vdW-DF2 run on RhGaSe3, tin on the gallium site (SnGa) in a sheet, 1 in 4 (remark: doubtful: it includes the strain energy of another functional's geometry) finished: substitution energy = 0.9 eV
DFT-PBEsol run on (110)-oriented rock-salt ScSe surface, 21.0 Å film finished: calculated band gap = 0.0 eV
HSE12s run on D022 TaPd3 finished: density of states within about 0.4 eV of the Fermi level = 0.288 states/eV per atom
BEEF-vdW run on stannite Cu2CdGeSe4 (space group I-42m), chlorine on the selenium site (ClSe), 1 in 16 (remark: doubtful: the moment doesn't fit the electron count, so bands are partly filled on this k-mesh) finished: net spin moment of the cell = 0.849 μB, largest spin moment on one atom = 0.139 μB
DFT (r2SCAN) run on Cr23C6 (space group Fm-3m), silicon on the carbon site (SiC), 1 in 6 finished: density of states within about 0.4 eV of the Fermi level = 0.826 states/eV per atom
DFT-PBEsol run on (110)-oriented Ti4RuCoCu2 surface (space group P4mm), 8.6 Å film finished: net magnetic moment = 0.1 μB per atom
DFT (r2SCAN) run on (110)-oriented Ni2AuCu surface (space group P4mm), 3.8 Å film (remark: doubtful) finished: net magnetic moment = 0.4 μB per atom
hybrid DFT (HSE06) run on ZrTa2Ir2Ga2 (space group R-3m) finished: calculated band gap = 0.0 eV
BEEF-vdW run on Zr4Nb2C3N3 (space group C2/m) finished: density of states within about 0.4 eV of the Fermi level = 0.268 states/eV per atom
DFT-PBEsol run on K4Li3AgSe4 (space group I-42m) finished: density = 3.434 g/cm³, mean distance to the nearest neighbour = 2.859 Å, lattice constant a = 6.290 Å, lattice constant c = 14.69 Å, mean distance from Ag to its 4 nearest neighbours = 2.712 Å, mean distance from Li to its 4 nearest neighbours = 2.646 Å
hybrid DFT (HSE06) run on (101)-oriented Zr4Ag surface (space group I4/mmm), 9.4 Å film finished: density of states within about 0.2 eV of the Fermi level = 0.835 states/eV per atom
r2SCAN+rVV10 run on (010)-oriented ScPb2BiO6 surface (space group P21/c), 11.7 Å film finished: calculated smallest direct gap = 1.332 eV